According to MACE-MPA-0+D3(BJ) (machine-learned potential), monoclinic Sr6TeSe2I6 (C2/m) has a bulk modulus of 22 GPa. At the PET-MAD-S 1.6 (machine-learned potential) level, monoclinic AlAuS2 (P2/c) shows a bulk modulus of 87 GPa. According to DFT (PBEsol), tetragonal ordered CsKTe0.75Se0.25 (I4mm) has a bulk modulus of 14 GPa. At the EAM (force field) level, Co5Cu2 (Immm) shows a bulk modulus of 163 GPa. According to DFT (PBEsol), trigonal VPbAsO6 (P312) has a bulk modulus of 111 GPa. At the DFT (PBEsol) level, Mg2IrAl3 (P63/mmc) shows a bulk modulus of 105 GPa. According to HSE06 hybrid DFT, rhombohedral BiCd2SbO6 (R3) has a bulk modulus of 120 GPa. At the DFT (PBEsol) level, LaAg2Zn (R-3m) shows a bulk modulus of 71 GPa.